| crystal | system | theory | remark | thermochemical threshold energy at 0 K [eV] |
|---|---|---|---|---|
| gas-phase dissociative ionization e⁻ + TiMe3 → TiMe2⁺ + CH3 + 2 e⁻ | - | ωB97M-V//ωB97X-D3(BJ) | not checked against measurements | 9.38 |
| gas-phase dissociative electron attachment e⁻ + SiH3(iBu) → SiH2(iBu) + H⁻ | - | CCSD(T)//ωB97X-D3(BJ) | not checked against measurements | 3.20 |
| Cl⁻ + CoBr⁺ ion-pair channel of gas-phase CoClBr under electron impact | - | ωB97M-V//ωB97X-D3(BJ) | not checked against measurements | 9.15 |
| gas-phase dissociative electron attachment e⁻ + LaCl2(OiPr) → LaCl2 + OiPr⁻ | - | B2GP-PLYP-D3(BJ)//ωB97X-D3(BJ) | not checked against measurements | 3.27 |
| gas-phase electron-impact dissociative ionization e + SiFCl<sub>2</sub>I → SiCl<sub>2</sub>I⁺ + F + 2e | - | CCSD(T)//ωB97X-D3(BJ) | not checked against measurements | 14.07 |
| I⁻ + ReI⁺ ion-pair channel of gas-phase ReI<sub>2</sub> under electron impact | - | ωB97M-V//ωB97X-D3(BJ) | not checked against measurements | 7.93 |
| gas-phase dissociative ionization e⁻ + GeMe3(NHMe) → GeMe3⁺ + NHMe + 2 e⁻ | - | r2SCAN-D4//ωB97X-D3(BJ) | not checked against measurements | 9.57 |
| the gas-phase dissociative electron attachment e⁻ + SiHFCl2 → SiHCl2 + F⁻ | - | B2GP-PLYP-D3(BJ)//ωB97X-D3(BJ) | not checked against measurements | 3.23 |
| reaction SeO<sub>2</sub>(g) + e⁻ → SeO⁻(g) + O(g) | - | CCSD(T)//ωB97X-D3(BJ) | not checked against measurements | 2.80 |
| Cl⁻ production by DEA to gas-phase BCl<sub>2</sub>(NH<sub>2</sub>) with BCl(NH<sub>2</sub>) as the neutral fragment | - | CCSD(T)//ωB97X-D3(BJ) | not checked against measurements | 1.62 |
| Cl⁻ + LaO⁺ ion-pair channel of gas-phase LaOCl under electron impact | - | r2SCAN-D4//ωB97X-D3(BJ) | not checked against measurements | 6.63 |
| gas-phase dissociative ionization e⁻ + ZnCp2 → ZnCp⁺ + Cp + 2 e⁻ | - | B2GP-PLYP-D3(BJ)//ωB97X-D3(BJ) | not checked against measurements | 10.09 |
| O⁻ production by DEA to gas-phase HfO(OH)<sub>2</sub> with Hf(OH)<sub>2</sub> as the neutral fragment | - | r2SCAN-D4//ωB97X-D3(BJ) | not checked against measurements | 5.93 |
| gas-phase dissociative electron attachment e⁻ + IrCp2 → IrCp⁻ + Cp | - | ωB97M-V//ωB97X-D3(BJ) | not checked against measurements | 3.49 |
| fragmentation of a free TaO molecule into atomic tantalum and the O⁻ anion upon electron capture | - | PBE0-D3(BJ)//ωB97X-D3(BJ) | not checked against measurements; includes a large, rough spin-orbit shift; an atom's spin-orbit lowering may be too small | 6.39 |
| gas-phase dissociative ionization e⁻ + AlMe(OMe)2 → AlMe(OMe) + OCH3⁺ (rearranged) + 2 e⁻ | - | B2GP-PLYP-D3(BJ)//ωB97X-D3(BJ) | not checked against measurements | 12.10 |
| F⁻ production by DEA to gas-phase C<sub>2</sub>F<sub>5</sub>I with CF<sub>3</sub>CFI as the neutral fragment | parent molecule: pentafluoroiodoethane | ωB97M-V//ωB97X-D3(BJ) | not checked against measurements | 1.56 |
| gas-phase dissociative electron attachment e⁻ + SiF3(acac) → SiF3 + acac⁻ | acac: acetylacetonato | ωB97M-V//ωB97X-D3(BJ) | not checked against measurements | 2.12 |
| the gas-phase dissociative electron attachment e⁻ + InI3 → InI2⁻ + I | - | PBE0-D3(BJ)//ωB97X-D3(BJ) | not checked against measurements | -0.65 |
| the gas-phase dissociative electron attachment e⁻ + WO2S → WOS + O⁻ | - | PBE0-D3(BJ)//ωB97X-D3(BJ) | not checked against measurements; a ground state's spin is unsure | 4.93 |
| gas-phase dissociative ionization e⁻ + Mo(C4H6)(CO)3 → Mo(CO)3 + 1,3-C4H6⁺ + 2 e⁻ | ligand: butadiene | B2GP-PLYP-D3(BJ)//ωB97X-D3(BJ) | not checked against measurements | 11.26 |
| gas-phase dissociative ionization e⁻ + Se(NMe2)2 → Se(NMe2) + NMe2⁺ + 2 e⁻ | - | ωB97M-V//ωB97X-D3(BJ) | not checked against measurements; a ground state's spin is unsure; the ion is taken intact, though it has a lower isomer | 10.60 |
| gas-phase ion-pair formation e⁻ + GeH2MeCl → GeHMeCl⁺ + H⁻ + e⁻ | - | B2GP-PLYP-D3(BJ)//ωB97X-D3(BJ) | not checked against measurements | 10.32 |
| gas-phase dissociative electron attachment e⁻ + Mo(NtBu)H → Mo(NtBu) + H⁻ | - | CCSD(T)//ωB97X-D3(BJ) | not checked against measurements; some of this molecule's thresholds have a large triples correction; a ground state's spin is unsure; spin-contaminated | 2.17 |